A surface Mo atom (bonded to 10 Mo, and to Si and Cl of the adsorbate; 0.1 Å above the adsorbate-free surface's top heavy atom) beside reacted SiH2Cl2 (split into SiH2 (on Mo) and 2 × Cl (on Mo)) on bare Mo(110) (coverage 0.89 per nm²) was studied in r²SCAN+rVV10 (remark: other products may be lower), where its shortest Mo–Mo bond length equals 2.68 angstrom, its max. Mo-Mo bond distance equals 3.27 angstrom, its Mo–Si bond length to the adsorbate equals 2.52 angstrom and its Mo–Cl bond length to the adsorbate equals 2.58 angstrom.